DFT results

When a (11-20) film of BaSi2 (approximately 10 Å thick, with Sc on the outermost Ba sites) is calculated with WC, the work function is 4.67 eV.